When tetragonal CuAgMnSiS₄ [I-4, #82] is calculated with PBEsol, the Poisson's ratio (Hill average) is 0.371, the longitudinal speed of sound in a polycrystal is 5.124 km/s, the transverse speed of sound in a polycrystal is 2.322 km/s and the elastic Debye temperature is 291.7 K.
When a (110) thin film of CrTi₂Te₄ (about 7 Å thick, orientation given in the ordered crystal's axes, with sulfur in place of the outermost tellurium) is calculated with PBEsol, the density of states within about 0.2 eV of the Fermi level is 0.581 states/eV per atom, the spin polarisation near the Fermi level is 3.98 % and the largest spin moment on one atom is 3.201 μB.
We ran HSE06 on the (1 1 0) face of cubic TiRuRhAl [F-43m, #216] (6.4-Å-thick slab) (remark: doubtful: it includes the strain energy of another functional's geometry) and found that its surface energy is 2.81 J/m2.
When the (11-20) face of hexagonal V₄InC₂As [P-6m2, #187] (6.0-Å-thick slab) is calculated with PET-OMat-S (machine-learned potential), the surface energy is 2.15 J/m2.
When a two-dimensional (2D) nanosheet of kermesite (Sb₂OS₂) [P-1, #2] (1-layer) is calculated with HSE06+D3(BJ), the calculated band gap is 2.75 eV.
We ran optB86b-vdW+U on the (1 0 0) face of tetragonal Cs₂CuAuCl₂Br₄ [I4/mmm, #139] (14.9-Å-thick slab) (remark: doubtful: it includes the strain energy of another functional's geometry) and found that its surface energy is 0.23 J/m2.
We ran TASK on substitutional niobium on the selenium site in tetragonal MgSeO₄ [I-4, #82] (on 1 of 8 sublattice sites) and found that its net spin moment of the cell is 0.997 μB and its largest spin moment on one atom is 0.233 μB.
We ran SevenNet-l3i5+D3(BJ) (machine-learned potential) on rhombohedral Sr₂TeBr₂ [R-3m, #166] and found that its lowest optical phonon at the zone centre (negative if imaginary) is 48.89 cm⁻¹.